Compound  Space group  Case  Method  Result
MnZr2Se4  C2/m, monoclinic  (100)-oriented surface, top layer a half-occupied layer of Mn, then 2 Se  DFT (r2SCAN)  Mn surface-atom displacement along the outward normal, referenced to the slab center -0.50 angstrom
β-TeO2  Pbca  (100) surface, ending in Te over O  r²SCAN+rVV10  Te surface-atom displacement along the outward normal, referenced to the slab center -0.31 angstrom
YPSe3S  P-1, triclinic  (010)-oriented surface, top layer a half-occupied layer of S, then Y  r²SCAN+rVV10  S surface-atom displacement along the outward normal, referenced to the slab center -0.31 angstrom
K2MgCl4  I4/mmm, tetragonal  (001)-oriented surface, top layer Cl, then K  r²SCAN+rVV10  Cl surface-atom displacement along the outward normal, referenced to the slab center 0.01 angstrom
RbMnF4·H2O  C2/c, monoclinic  (101)-oriented surface, top layer H (out of FH), then Rb, F (out of FH) and O  r²SCAN+U  H surface-atom displacement along the outward normal, referenced to the slab center -0.05 angstrom
barium trisulfide (BaS3)  P-421m, tetragonal  (001)-oriented surface, top layer 2 S, then S  r²SCAN+rVV10  S surface-atom displacement along the outward normal, referenced to the slab center -0.12 angstrom
two-layer pseudowollastonite (calcium metasilicate)  -  (110)-oriented surface, top layer a half-occupied layer of CaO2, then O, CaSiO, O, O, CaSi and 2 O  DFT (r2SCAN)  O surface-atom displacement along the outward normal, referenced to the slab center -0.04 angstrom; Ca surface-atom displacement along the outward normal, referenced to the slab center -0.22 angstrom
CsCeSiS4  Pnma  (010) surface, ending in half a plane of S over CsCeSiS2  r²SCAN+rVV10  S surface-atom displacement along the outward normal, referenced to the slab center -0.11 angstrom
chalcopyrite-type zinc germanium phosphide  -  (001)-oriented surface, top layer a half-occupied layer of P, then ZnGe  DFT (r2SCAN)  P surface-atom displacement along the outward normal, referenced to the slab center 0.06 angstrom
CuV4O11  Cm  (010) surface, ending in CuV4O11 over CuV4O11  DFT (r2SCAN)  Cu surface-atom displacement along the outward normal, referenced to the slab center -0.34 angstrom
AgBSe2  C2/c, monoclinic  (010)-oriented surface, top layer 2 Se, then Ag  r²SCAN+rVV10  Se surface-atom displacement along the outward normal, referenced to the slab center 0.07 angstrom
Ba3NbP3O  Pnma, orthorhombic  (011)-oriented surface, top layer BaP, then BaP and NbO  r²SCAN+rVV10  P surface-atom displacement along the outward normal, referenced to the slab center -0.03 angstrom; Ba surface-atom displacement along the outward normal, referenced to the slab center -0.03 angstrom